- rhombohedral indium gallium zinc oxide (space group R3m), Si_In defect, ordered structure, charge state +1, phonon-carrier scattering neglected, directionally averaged: HSE06 (partly with r2SCAN force constants) + T-matrix and Boltzmann transport (remark: the same calculation in r2SCAN missed its lab check on dopants that give free carriers; the defect's scattering is probably a little low; the real, disordered material conducts heat much less well) lattice thermal conductivity at room temperature for a defect concentration of 1 × 10¹⁷ cm⁻³ 25.4 W m-1 K-1, κ_lat(300 K) at a defect concentration of 1×10¹⁸ cm⁻³ 25.4 W m-1 K-1, phononic thermal conductivity at room temperature with 1 × 10¹⁹ defects per cubic centimetre 25.0 W m-1 K-1, κph (T = 300 K, N_def = 1 × 10²⁰ cm⁻³) 22.4 W m-1 K-1, lattice thermal conductivity at room temperature for a defect concentration of 1 × 10²¹ cm⁻³ 14.3 W m-1 K-1
- hydroxylated m-HfO₂ (001) surface, bridging OH density 7.6 nm⁻², following replacement of 7.6 OH nm⁻² by Cl, removal of one surface atom as HfCl4(g), surface unit cell of 1.05 nm²: rev-vdW-DF2//r2SCAN+rVV10 (remark: not checked against measurements; an upper bound) energy of removal at the most favourable site found, using surface ligands where any are needed 2.39 eV
- gaseous Mo(CO)(PF3)⁻, doublet, anion of: carbonyl(trifluorophosphine)molybdenum: ωB97X-D3(BJ) Hirshfeld atomic charge of Mo -0.12 e, Hirshfeld charge on the CO ligand -0.45 e, q_Hirshfeld(PF3) -0.43 e, net Hirshfeld spin population at the Mo site 1.04, Hirshfeld spin on the bound CO -0.04, Hirshfeld spin population on the trifluorophosphine ligand 0.00
- single-silanol-terminated (101) surface of α-cristobalite SiO₂ with a hydroxyl density of 4.9 nm⁻², etch step (*O)3SiF + HCl(g) + H2O(g) → (*O)2SiClF + *OH + H2O(g) (HCl breaking the Si-O back bond, with H2O as the proton's relay), 1.63 nm² supercell: HSE06-D3(BJ)//r2SCAN+rVV10 with a CCSD(T) cluster correction (remark: r2SCAN+rVV10 missed its lab check on barriers; a better way to the gas may need less; a lower adsorbed state, with the proton already passed, may exist) effective activation energy Ea,eff (largest rise from any state to any subsequent state, desorption included) 1.79 eV
- non-crystalline In–Ga–Zn oxide with [In]:[Ga]:[Zn] = 2:2:1, O atom (bonded to 1 In and 2 Ga; 2.40 Å from the defect) at interstitial H (charge +1; as a hydroxyl; nearest metals Ga at 2.4 Å, In at 2.6 Å, In at 2.7 Å, In at 3.0 Å and Ga at 3.3 Å): DFT-r2SCAN (remark: not checked against measurements; a learned potential made the glass; includes a lasting rearrangement of the glass; without the cell's charged background, about 0.2 eV higher per unit of positive charge; with the core hole its sign may differ) initial-state ΔBE(O 1s) vs. the O mean in the defect-free film -0.25 eV, defect-induced initial-state shift in the O 1s binding energy of the same atom -0.13 eV
- amorphous In-Ga oxide (In:Ga = 1:1), O atom (bonded to 2 In and 1 Ga; 3.33 Å from the defect) at an O vacancy (charge 0; the missing O was bonded to 2 In and 1 Ga; nearest metals Ga at 1.5 Å, In at 1.7 Å, In at 2.7 Å, Ga at 3.1 Å and Ga at 3.2 Å): DFT-r2SCAN (remark: such values missed their lab check; a learned potential made the glass) ¹⁷O quadrupolar coupling constant C_Q -2.88 MHz, quadrupole asymmetry parameter η 0.60
- uncovered (111) face of copper, C atom (bonded to 3 H and O; one of 4 alike) of intact adsorbed Hf(OMe)4, surface concentration Γ = 1.14 nm⁻²: PBEsol ΔSCF on r2SCAN+rVV10 geometries (remark: its lab check passed, but had no case like this) Fermi-referenced C 1s XPS binding energy calibrated to a single measured peak 286.16 eV
- bare Si(100) in the p(2×2) buckled-dimer reconstruction, surface Si atom (bonded to 3 Si, and to Si of the adsorbate; 0.3 Å below the adsorbate-free surface's top heavy atom) beside reacted SiH3(NMe2) (split into SiH3 (on Si) and C2H6N (on Si)), surface concentration Γ = 0.85 nm⁻²: r2SCAN on r2SCAN+rVV10 geometries (remark: other products may be lower) Bader charge on Si in the ground state -0.08 e, final-state partial charge on Si from Bader analysis, including the charge of the core hole -1.50 e
- a single Ru adatom at an A step (with a square microfacet), with Mg in every third site of its edge, of Ru(0001): r2SCAN+rVV10 (remark: this method missed its lab check on metal adatoms; the adatom is metastable, as it's lower once it enters or rearranges the surface; the slab's magnetism may be an artefact; the added element's arrangement is assumed) adsorption energy at the step foot, relative to the free atom (negative = bound) -6.386 eV
- clean (110) facet of W, bis(ethylbenzene)molybdenum adsorbed on a full inhibitor layer of butanal (bound by butanal → C4H7O* + ½ H2; 4.0 per nm²), 1.48 nm² surface unit cell: transition-state theory on r2SCAN+rVV10 (remark: not checked against measurements; with estimated vibrations) Ea(molecular desorption, 250 °C) in the Arrhenius rate law 0.69 eV, log10 of the desorption prefactor of the molecularly adsorbed species in s⁻¹ at 250 °C 18.4, log10 of the first-order rate constant for molecular desorption in s⁻¹ at 150 °C 10.2, log10 of the first-order rate constant for molecular desorption in s⁻¹ at 250 °C 11.8, log10 of the first-order rate constant for molecular desorption in s⁻¹ at 350 °C 12.8
- monolayer SnS2 on a polar monolayer of α-In2Se3-type Ga2S3, 1×1 on 1×1 cells, the polar layer strained to fit, the polar layer's dipole towards SnS2, which lies on its fourfold side: rev-vdW-DF2 (remark: not checked against measurements) VB offset (positive when the SnS₂ edge lies above the polar layer's) -1.165 eV, SnS₂ VBM vs. vacuum below the polar layer -8.216 eV, conduction band offset ΔEc (SnS₂ minus polar layer) -1.399 eV, conduction band edge Ec of SnS₂ with respect to the vacuum level beneath the polar layer -6.706 eV
- reaction RhH(PF3)4(g) + SiHCl3(g) + 1/2 H2(g) → RhSi(s) + 4 PF3(g) + 3 HCl(g): ωB97M(2) with measured sublimation enthalpies and rev-vdW-DF2's formation energy of the solid (remark: the same calculation in ωB97M-V missed its lab check) change in enthalpy on reaction, ΔH, at 298 K 2.72 eV
- unimolecular decomposition of the free OsCl₄ cation to Cl + OsCl₃⁺: ωB97M-V//ωB97X-D3(BJ) (remark: not checked against measurements) 0 K dissociation energy 2.48 eV
- uncovered (110) face of molybdenum, Cl atom (bonded to 3 Mo of the surface; one of 4 alike) of reacted Si2Cl6 (split into 2 × ClSi (on Mo) and 4 × Cl (on Mo)), surface concentration Γ = 0.89 nm⁻²: r2SCAN on r2SCAN+rVV10 geometries (remark: other products may be lower) Bader charge on Cl in the ground state -0.62 e, final-state partial charge on Cl from Bader analysis, including the charge of the core hole -0.10 e, increase in the adsorbate's Bader electron population with the core hole (an overestimate of the charge transfer) 0.63, initial-state Cl 2p3/2 CLS range over like atoms (max − min) 0.35 eV
- Ge(001)-2x1:H, reaction PH3(g) + H* → PH2* + H2(g) (exchange with a surface group; the two bonds swap partners) at a surface Ge atom, surface cell area 2.56 nm²: transition-state theory on rev-vdW-DF2//r2SCAN+rVV10 (remark: not checked against measurements) log10 of the number of barrier crossings per second per free site from the gas at 1 Torr, 300 °C -11.9, log10 of the number of barrier crossings per second per free site from the gas at 1 Torr, 400 °C -9.7, log10 of the number of barrier crossings per second per free site from the gas at 1 Torr, 500 °C -8.0, common logarithm of the rate constant in s⁻¹ for the adsorbed reactant to cross the barrier at 300 °C -4.0
- amorphous indium zinc oxide with an atomic In:Zn ratio of 5:1, In atom (bonded to 6 O; 3.63 Å from the defect) at an O vacancy (charge +2; the missing O was bonded to 3 In and 1 Zn; nearest metals Zn at 2.5 Å, In at 2.6 Å, In at 2.7 Å, In at 2.7 Å and In at 3.0 Å): DFT-r2SCAN (remark: not checked against measurements; a learned potential made the glass; without the cell's charged background, about 0.2 eV higher per unit of positive charge; with the core hole its sign may differ) initial-state ΔBE(In 1s) vs. the In mean in the defect-free film 0.56 eV, defect-induced initial-state shift in the In 1s binding energy of the same atom 0.28 eV
- B-Ta2O5 (space group C2/c), interstitial W: DFT-r2SCAN distance between W and its nearest neighbor O in the +6 charge state 1.83 Å, distance between W and its nearest neighbor O in the +5 charge state 1.83 Å, distance between W and its nearest neighbor O in the +2 charge state 1.98 Å, distance between W and its nearest neighbor O in the +1 charge state 2.03 Å, distance between W and its nearest neighbor O in the 0 charge state 2.06 Å
- clean (100) surface of TiN, surface N atom (bonded to 5 Ti, and to W of the adsorbate; level with the adsorbate-free surface's top heavy atom) beside intact adsorbed WF6, surface concentration Γ = 0.86 nm⁻²: r2SCAN on r2SCAN+rVV10 geometries Bader charge on N in the ground state -1.75 e, final-state partial charge on N from Bader analysis, including the charge of the core hole -1.47 e
- an isolated pair of neutral Tc and Bi atoms, lowest electronic state found, head-on collision, by centre-of-mass energy: scalar-relativistic CCSD(T) (remark: not checked against measurements) internuclear separation at closest approach for E = 300 eV 1.006 Å, internuclear separation at closest approach for E = 1000 eV 0.752 Å, internuclear separation at closest approach for E = 3000 eV 0.551 Å
- bare NiAl(110), surface Al atom (bonded to 6 Ni and 3 Al, and to O of the adsorbate; level with the adsorbate-free surface's top heavy atom; one of 2 alike) beside reacted acetic acid (split into C2H3O (on Al and Ni) and OH (on Al and Ni)), coverage 1.08 per nm²: r2SCAN ΔSCF on r2SCAN+rVV10 geometries (remark: its lab check passed, but had no case like this; its calibration, in a metal, may not carry over; other products may be lower) Fermi-referenced Al 2p3/2 XPS binding energy calibrated to a single measured peak 72.85 eV
- amorphous sp²-bonded BN, one N2 molecule: r2SCAN+rVV10 (remark: not checked against measurements; the glass is a bond-switching model; for the intact gas, which may also react with the glass; may be too low, as a cell with no path isn't counted) median Ea for permeation (highest transition state on the easiest route through the glass vs. the free gas, n = 3 cells) 1.60 eV, activation energy for permeation with ZPE correction (peak of the most favourable route through the glass, measured from the free gas, median across 3 cells) 1.66 eV, overall diffusion barrier along the optimal minimum-energy path (MEP) through the glass, referenced to the lowest-energy site (3-cell median) 1.56 eV, ZPE-corrected diffusion barrier (highest point on the lowest-barrier path through the glass, relative to the most stable site, median of 3 cells) 1.58 eV
- Si₄O₅N₂/Si(001) interface, Si dangling bond (backed by three Si, a centre of the Pb family) with added H near the interface, depth in Si = 0.9 Å, relative to interface 1: DFT-r2SCAN (remark: one site in one model; a lower structure may be missing; the same calculation in HSE06 missed its lab check) reaction energy ΔE for passivation with a reservoir of H₂ molecules (Fermi level in the middle of the silicon band gap, negative when exothermic) -0.87 eV
- the gas-phase dissociative electron attachment e⁻ + SnCl4(SMe2) → SnCl3(SMe2) + Cl⁻: PBE0-D3(BJ)//ωB97X-D3(BJ) (remark: not checked against measurements) thermochemical threshold at 0 K -0.20 eV
- SiI₂N(CH₃)₂(a) → N(CH₃)₂(a) + SiI₂(a) at the Si-terminated TaSi₂(10-12) surface: rev-vdW-DF2 (remark: this method missed its lab check) activation energy (Ea) relative to the adsorbed reactant state 0.58 eV